First-principles data

When an O atom (bonded to 4 Zn at 1.96 to 2.01 Å) in amorphous Ga-Zn-O with Ga:Zn = 1:5 (defect-free, melt-quenched sample 6) is calculated with r2SCAN with semicore states (remark: such values missed their lab check; a learned potential made the glass), the ¹⁷O quadrupole coupling C_Q (eQV_zz/h) is 2.00 MHz.

We ran HSE06 on r2SCAN geometries on an In atom (bonded to 5 O and 1 H; to 5 O without the defect; 2.19 Å from the defect) at an O vacancy holding one H (charge -1; as H on metal; the missing O was bonded to 3 In and 1 Ga; nearest metals In at 2.2 Å, In at 2.6 Å, Ga at 2.7 Å, In at 2.8 Å and In at 3.3 Å) in amorphous multicomponent oxide with In, Ga and Zn cations in a mole ratio of 5:1:6 (remark: such values missed their lab check, which had only other elements; a learned potential made the glass; it may ionize in a larger cell; metals trap two of the electrons, and in HSE06 such forms are almost never as stable as charge +1) and found that its C_Q (e²qQ/h) of ¹¹⁵In is 224 MHz.

When the recoil ejection of Cl from the surface of Cl-covered GaN(0001), θ = 0.75 per top Ga atom (Cl atom 0.24 Å below the topmost atom, with 2 Cl-Ga bonds to the surface, 4.682 eV recoil along the outward surface normal, 1.05 nm² cell, 0 K, single trajectory) is calculated with r2SCAN molecular dynamics (remark: the fragment may still share charge with the slab where its flight was stopped), the surface-normal KE of Cl (t = 10.36 fs) is 3.97 eV, the surface-normal KE of Cl (t = 22.76 fs) is 2.86 eV, the surface-normal KE of Cl (t = 37.51 fs) is 1.99 eV, the surface-normal KE of Cl (t = 54.27 fs) is 1.41 eV, the surface-normal KE of Cl (t = 71.11 fs) is 1.10 eV and the surface-normal KE of Cl (t = 93.56 fs) is 0.89 eV.

We ran HSE on C on Si's site next to interstitial Cr in diamond cubic Si (Fd-3m) (net spin 5 μB at charge +1 and 4 μB at charge 0, in a metastable form at charge 0) (remark: the pair isn't bound at some charges; a lower electronic state isn't ruled out; such energies were too low in their lab check) and found that its vertical photoionization energy for electron emission from charge state 0 is 0.20 eV, its vertical PL energy, valence band hole captured by the defect at q = 0 is 0.94 eV and its vertical optical transition energy for hole ionization at q = +1 is 1.10 eV.

When tungsten on the hafnium site paired with an oxygen self-interstitial in monoclinic HfO2 (No. 14) (charge +1, spin 1/2, about C1 symmetry, nucleus: O with 3 Hf at 2.03 to 2.17 Å, 2.58 Å from the atom with the most spin) is calculated with r2SCAN on HSE06 geometries (remark: this charge is never the stable one; the sign means little, as η is near 1), the ¹⁷O quadrupole coupling constant is 0.70 MHz.

When a single gallium atom on the clean, distorted (100) face of cubic TaN is calculated with transition-state theory on rev-vdW-DF2 (remark: the same calculation in r2SCAN+rVV10 missed its lab check on barriers; a soft, vacancy-free slab, unlike the real crystal), the rate constant k_hop(25 °C) per path, easiest direction is 5.4e+06 s⁻¹, the rate constant k_hop(100 °C) per path, easiest direction is 6.8e+07 s⁻¹, the rate constant k_hop(250 °C) per path, easiest direction is 1.2e+09 s⁻¹ and the rate constant k_hop(400 °C) per path, easiest direction is 5.9e+09 s⁻¹.

When a C atom (bonded to 2 H and 2 C; one of 5 alike) of intact adsorbed (1,5-cyclooctadiene)(ethylcyclopentadienyl)iridium on p(2×2)-O/Ir(111) (0.25 ML, fcc hollow) (surface coverage 0.98 nm⁻²) is calculated with r2SCAN on r2SCAN+rVV10 geometries, the Bader atomic charge q(C) in the electronic ground state is 0.03 e and the full span of initial-state C 1s XPS shifts within the set of like atoms (highest − lowest) is 0.74 eV.

We ran HSE06 ΔSCF on an In atom (bonded to 5 O at 2.07 to 2.19 Å; 2.7 Å from the defect's centre; 6.1 Å into the amorphous InGaZnO4 from the interface) at an O vacancy with added 2 H (charge +4; 6.3 Å into the amorphous InGaZnO4 from the interface) in a stack of amorphous Al2O3 on an amorphous InGaZnO4 substrate (remark: atoms' shifts narrowly missed their lab check; one small model of the interface; includes a wider rearrangement of the stack; an unsure alignment; the passivant doesn't stay bonded at the defect) and found that its XPS binding-energy shift of In 3d from the same atom's defect-free value is 0.73 eV.

When Mo migration by the vacancy mechanism in Mo3Si (Pm-3n) (self-diffusion, rich limits set by the pure elements or spontaneous vacancies, ignoring other compounds) is calculated with optB86b-vdW on r2SCAN geometries (remark: the same calculation in r2SCAN missed its lab check; an upper bound; diffusion in real samples may be far faster), the diffusion activation energy at the equilibrium vacancy concentration under Mo-rich conditions is 5.20 eV and the diffusion activation energy at the equilibrium vacancy concentration under Si-rich conditions is 4.79 eV.

When aqueous-phase [Co(NO3)2(H2O)4]+ (octahedral, singlet, ligand bound by 2 O; ligand, in any protonation state: nitrate) is calculated with ωB97M-V/SMD//B3LYP-D4 with no outer waters, the WBO_min(Co–O_ligand) is 0.38, the maximum Co–O_ligand Wiberg bond order is 0.40, the lowest Co–OH2 Wiberg bond index is 0.33 and the maximum Co–OH₂ Wiberg bond index is 0.38.

When H diffusion along the (10-13)[1-210] symmetric tilt grain boundary in hcp Ru is calculated with GGA-PBEsol (remark: the same calculation in r2SCAN missed its lab check), the segregation energy from the energetically most favorable site in bulk ruthenium (negative if exothermic) is -0.26 eV.

When silver on the gallium site in monoclinic Ga2O3 (charge 0, spin 1, on the Ga site with 6 O at a mean 2.00 Å, about Cs symmetry, nucleus: O with 3 Ga at 1.86 to 2.05 Å and 1 Ag at 2.18 Å, 2.18 Å from the atom with the most spin, mean of 2 alike) is calculated with DD-PBE0 on HSE06 geometries, the ¹⁷O Fermi contact term is -28.8 MHz, the anisotropic part b of the ¹⁷O hyperfine interaction (A∥ = a_iso + 2b) is -13.1 MHz, the ¹⁷O quadrupole coupling constant is -2.22 MHz and the site spin magnetisation (Voronoi-cell integration) is 0.147 electrons.

When erbium-doped TiO2 anatase (2 Er in place of titanium and 1 vacant oxygen site in 8 formula units) (lowest in energy of the arrangements tried, cell shape and volume relaxed, space group P1, parent anatase cell axes with a ≤ b) is calculated with GGA-PBEsol (remark: not checked against measurements; the anatase cell is probably only metastable; includes local shifts around the defects), the mean polar off-centring of titanium along the b axis is 0.187 Å, the avg. Ti polar shift ∥ c is 0.091 Å and the ionic contribution to the polarization based on formal charges is 28.3 μC cm⁻².

When a Si vacancy with added 2 H near the interface of SiO2 on the polar faces of 4H-SiC (0.7 Å into the 4H-SiC from interface 1, the Si face, (0001), of 4H-SiC against SiO2) is calculated with HSE (remark: one site in one model; includes a wider rearrangement of the stack; its rebonding leaves an atom further out short of a bond; a broken-symmetry spin state; not checked against measurements), the E_bind(2 H) referenced to free atoms, positive for binding, q = -1 for both initial and final states is 8.40 eV.

When the reaction Zr-O + HBr → Zr-Br + H-O of one molecule with one Zr-O bond in amorphous Zr2Al2O7 (at one 2.15 Å bond picked for a low transition state, with the attacked Zr bonded to 7 O, and the leaving O to 2 Al and 1 Zr at angles of 103° and 129° to the bond) is calculated with r2SCAN+rVV10 (remark: this method missed its lab check on reaction energies; a learned potential made the glass; other bonds change too; the search is unsure in glasses with a metal; the molecule splits at another bond first; the attacked bond doesn't fully break), the reaction free energy (25 °C, 1 bar of each gas) is 1.14 eV, the reaction free energy (400 °C, 1 bar of each gas) is 1.78 eV and the reaction free energy (900 °C, 1 bar of each gas) is 2.61 eV.

We ran rev-vdW-DF2 on the band of the Si-O stretch of OH bonded to Hf and Si (one mode per cell) at the reacting site after the step O-H* + Hf(OMe)4 → O-Hf(OMe)3* + MeOH on α-cristobalite SiO2(101) with 4.9 single silanols per nm² (1.6 nm² cell) (remark: not checked against measurements; the product may have lower forms) and found that its IR band intensity per simulation cell (electric field along the surface normal) is 45 km/mol.

When one Ar atom on free-standing monolayer 1H-MoS2 with two S vacancies, one in each face and as close as they can be is calculated with RPBE-D3(0) on r2SCAN+rVV10 geometries (remark: r2SCAN+rVV10 missed its lab check on the few such cases measured; bonds of the sheet break open; new bonds form within the sheet; partly strain, at r2SCAN+rVV10's lattice constant), the ETS − E_sheet − E_gas for permeation is 6.77 eV and the diffusion barrier through the sheet, starting from the physisorption site is 6.91 eV.

When Ru at the Σ5 (210)[001] symmetric tilt grain boundary in bcc W (most stable site, one solute atom per 0.90 nm²) is calculated with r²SCAN, the shortest Ru–W interatomic distance involving the solute is 2.51 Å, the Bader charge of the Ru solute is -0.88 e and the atomic volume of the Ru solute (Voronoi) is 15.3 Å³.

When HF-mediated Si–O bond scission in the SiO2 model cluster SiF3-OSiH3 in water (+1 explicit H2O, [etchant] = 1 M, associative route) is calculated with r2SCAN-D4/SMD//B3LYP-D4 (remark: this method missed its lab check), the effective activation Gibbs energy at 25 °C (maximum rise above the lowest preceding minimum, reactants included) is 55.9 kJ mol⁻¹ and the log₁₀(k_TST/s⁻¹) per bond (25 °C, [etchant] = 1 M) is 3.0.

When cobalt on the hafnium site in ordered Hf0.5Zr0.5O2 (No. 7) (polar orthorhombic phase, Hf and Zr in alternate (001) planes, charge -3, spin 1, about C1 symmetry, nucleus: Zr with 7 O at 1.97 to 2.29 Å, 3.15 Å from the atom with the most spin) is calculated with r2SCAN on HSE06 geometries (remark: hardly checked against measurements for such a metal; the isotropic part is numerically unsure by about 3 MHz; the isotropic part lacks core polarization; in a test radical the isotropic part was over 25% off the all-electron value), the ⁹¹Zr Fermi contact term A_iso is -1.54 MHz.

When polar orthorhombic (Pca21) Hf0.5Zr0.5O2 with N on 3.12% of the anion sites and compensating vacancies on 1.56% of the O sites (clamped to the polar phase's (001) plane at 0% biaxial strain, in its own lowest orientation, one quasi-random Hf16Zr16O61N2 cell) is calculated with LDA (remark: not checked against measurements), the shortest axis of the pseudocubic unit cell is 4.999 Å, the length of the middle pseudocubic axis is 5.032 Å and the long-axis lattice parameter of the pseudocubic cell is 5.194 Å.

We ran r2SCAN with HSE06 band edges on tellurium on the carbon site in monoclinic B4C (No. 8) (Wyckoff 2a site, 6-fold coordinated by B, mean neighbour distance 1.74 Å) and found that its zero-phonon line for hole capture in charge state 0 is 2.16 eV, its structural relaxation energy after a defect of charge 0 captures a hole is 0.65 eV, its avg. phonon energy (h⁺ capture at q = 0) is 69 meV, its classical barrier for nonradiative hole capture in charge state 0 is 0.87 eV and its luminescence band width at 300 K for capture of a hole by the defect with charge 0 is 0.54 eV.

When fluorine on the oxygen site in cubic Sc2O3 (total spin moment of 1 μB in the 0 charge state and 0 μB in the -1 charge state) is calculated with HSE (remark: such values missed their lab check), the relaxation energy in charge state 0, from the equilibrium geometry of charge state -1 is 1.00 eV, the Huang–Rhys factor S for relaxation in charge state 0 from the geometry of charge state -1 is 20, the ħω_eff, charge state q = 0, along the 0/-1 configuration coordinate is 41 meV, the relaxation energy in charge state -1, from the equilibrium geometry of charge state 0 is 0.85 eV, the Huang–Rhys factor S for relaxation in charge state -1 from the geometry of charge state 0 is 17 and the ħω_eff, charge state q = -1, along the 0/-1 configuration coordinate is 40 meV.

When a surface Sn atom (bonded to 5 O, and to O of the adsorbate; 2.0 Å below the adsorbate-free surface's top heavy atom) beside the adsorbed product of the step OH* + CF3COOH → O2CCF3* + H2O on rutile SnO2(110) hydroxylated to 4.7 terminal OH and 4.7 bridging OH per nm² (surface coverage 0.78 nm⁻²) is calculated with PBEsol ΔSCF on r2SCAN+rVV10 geometries (remark: its lab check passed, but had no case like this; the product may have lower forms), the binding energy offset of the tin 3d5/2 photoemission peak from the substrate's own peak is 0.28 eV.

We ran r²SCAN on an O atom (bonded to 1 In and 3 Zn; 2.98 Å from the defect) at an O vacancy holding one H (charge +1; as H on metal; the missing O was bonded to 2 In and 2 Zn; nearest metals Zn at 2.0 Å, In at 2.1 Å, Zn at 2.1 Å, In at 2.5 Å and Zn at 2.9 Å) in amorphous In-Zn oxide (In:Zn = 1:2) (remark: such values missed their lab check; a learned potential made the glass) and found that its ¹⁷O quadrupole coupling C_Q (eQV_zz/h) is 3.48 MHz and its quadrupolar asymmetry parameter ηQ is 0.09.

We ran RPBE on rescaled PBEsol geometries on adsorbed atomic O on the (111) surface of Co (Fm-3m) (unreconstructed, with the B step (close-packed, with a triangular microfacet), on the vicinal (332) surface with terraces 11.3 Å wide, one O per 7.3 Å of step, with O in the terrace's middle, in an fcc hollow, bonded to 3 Co of the terrace) and found that its magnetic moment on the O atom is 0.2 Bohr magnetons.

We ran r2SCAN with half a core hole on an O atom (neighbours Ga at 1.85 Å (which has 4 O), Zn at 1.97 Å (3 O), Zn at 2.06 Å (3 O), Zn at 2.09 Å (5 O); 2.75 Å from the defect) at an O vacancy (charge 0; the missing O was bonded to 1 Ga and 2 Zn; nearest metals Ga at 1.5 Å, Zn at 1.6 Å, Zn at 2.0 Å, Ga at 3.1 Å and Zn at 3.6 Å) in amorphous Ga-Zn-O with Ga:Zn = 1:2 (remark: such values missed their lab check; a learned potential made the glass) and found that its E_onset(with defect) − E_onset(without defect) for the same atom's O K-edge absorption is -0.76 eV and its centre-of-gravity shift of the O K-edge absorption spectrum with respect to the same atom in the defect-free cell is -0.13 eV.

When an unsupported (111) thin film of fluorite-structured CeO2 (Fm-3m) with 5 cation layers (both surfaces substituted, each with 1 × (3 O → 2 N) per 51 Å²) is calculated with r2SCAN+rVV10 (remark: not checked against measurements), the film-interior average bond length of nitrogen bound to 4 cations is 2.34 Å and the mean net atomic charge (Bader) of N with 4 nearest-neighbour cations, film interior is -1.38 e.

We ran HSE on strontium on the aluminum site in wurtzite AlN (No. 186) (charge +1, spin 1, about Cs symmetry, nucleus: Al with 4 N at 1.87 to 1.90 Å, 4.5 Å from the atom with the most spin, mean of 2 alike) (remark: the isotropic part lacks core polarization) and found that its principal ²⁷Al hyperfine coupling of smallest magnitude is 1.67 MHz, its ²⁷Al principal hyperfine constant Aii (middle in magnitude) is 1.69 MHz and its largest-magnitude principal value of the ²⁷Al hyperfine tensor is 4.31 MHz.

When an N vacancy with added F near the interface of Si3N4 on the polar faces of GaN (1.4 Å into the GaN from interface 1, the Ga face, (0001), of GaN against Si3N4) is calculated with HISS (remark: one site in one model; not checked against measurements), the energy change upon passivation, with atoms supplied by or released as F2 molecules and the Fermi energy at the center of the GaN bandgap (negative when exothermic) is -4.58 eV and the reaction energy for defect + HF → passivated defect + 1/2 H2 (negative if exothermic), Fermi level at midgap of GaN is -1.54 eV.

When the etch step (*N)SiCl3 + HCl(g) + H2O(g) → *NH + H2O(g) + SiCl4(g) (HCl breaking the last Si-N back bond, with H2O as the proton's relay; once the site has reacted with 2 HCl) on β-Si3N4(0001) with 6.0 Cl and 6.0 NH per nm² (1.50 nm² cell) is calculated with rev-vdW-DF2//r2SCAN+rVV10 (remark: not checked against measurements; includes the strain of a crowded layer), the total binding energy of the two coadsorbed reactants relative to the free molecules and surface (negative if bound) is -0.61 eV, the E(separated products) − E(separated reactants) is -0.97 eV, the energy change on forming the adsorbed products from the separated reactants is -1.81 eV and the total desorption energy of the two gaseous products is 0.84 eV.

When a single Ni interstitial in bond-switching amorphous SiO2 of ordinary density (mean of per-cell minimum-energy sites) is calculated with r2SCAN+rVV10 on r2SCAN geometries (remark: not checked against measurements; the glass is a bond-switching model), the ε(2+/+) − Ev is 1.53 eV, the ε(+/0) − Ev is 3.68 eV and the ε(0/−) − Ev is 5.03 eV.